First-principles data

Q: What does r²SCAN+rVV10 give for P21 HfZrO4(001) [ferroelectric hafnia (100)] on P63mc ZnO(10-10), fit 2?
A: The work of interfacial separation is 1.83 J/m^2, the minimum distance across the interface d_min is 1.96 Å and the interface dipole (ID) is 0.471 eV.

Task: estimate the r2SCAN result for Ni3Al on amorphous SiO2 (remark: a learned potential made the glass).
Answer: effective work function 4.38 eV, Φ_m of the separated electrode 4.47 eV and work of separation with slabs frozen at the interface geometry 0.751 J/m^2

Q: What does r²SCAN+rVV10 with HSE06 band edges give for the SnSe2/BiI3 vdW heterojunction?
A: The conduction band offset ΔE_c (positive if lower in BiI3) is -0.399 eV.

Task: estimate the r²SCAN+rVV10 result for PtIn2 (110) (Fm-3m)/AlSb (110) (F-43m).
Answer: minimum distance across the interface d_min 2.47 Å and interface dipole (ID) -0.00801 eV

Q: What does r²SCAN+rVV10 give for P63/mmc Tc(0001) on C2/c Al2Ge2O7(110), fit 2?
A: The minimum distance across the interface d_min is 2.12 Å and the interface dipole (ID) is 0.399 eV.

Task: estimate the r²SCAN+rVV10 result for Li (110) (Im-3m)/NbB (010) (Cmcm).
Answer: work of interfacial separation 2.11 J/m^2, minimum distance across the interface d_min 2.38 Å and contact potential difference Φ(Li) − Φ(NbB) -0.857 eV

Task: estimate the a dielectric-dependent hybrid + spin-orbit coupling result for the junction between CaZr0.75Hf0.25O3 and PbZr0.75Ti0.25O3, strained to CaZrO3 (001) (remark: this method failed a lab check: barrier for electrons).
Answer: conduction band offset ΔE_c (positive if lower in CaZr0.75Hf0.25O3) -2.01 eV

Q: What does r²SCAN+rVV10 with HSE06 band edges give for P63/mmc Zr(0001) on Fm-3m Na2S(110), fit 4 (remark: this method failed a lab check: a barrier's change between two metals on one substrate)?
A: The n-type Schottky barrier is 0.103 eV and the p-type Schottky barrier is 3.48 eV.

Q: What does r²SCAN+rVV10 give for R-3m Ba3Nb2O8(0001) on 6H SiC(0001)B?
A: The work of interfacial separation is 1.89 J/m^2 and the minimum distance across the interface d_min is 1.66 Å.

Task: estimate the r2SCAN result for Y2TaPd9 [P4/mmm].
Answer: calculated density 11.07 g/cc, energy above the convex hull of competing phases -6 meV atom⁻¹, cohesive energy of the solid 5.19 eV/atom and density of states at the Fermi level 0.13 per eV per atom

Task: estimate the r²SCAN+rVV10 result for NdZn (110) (Pm-3m)/La2O3 (110) (Ia-3).
Answer: minimum distance across the interface d_min 2.27 Å and interface dipole (ID) 2.40 eV

Task: estimate the r²SCAN+rVV10 result for Ag (100) (Fm-3m)/InSe (0001) (P-6m2).
Answer: minimum distance across the interface d_min 2.80 Å and interface dipole (ID) 0.00822 eV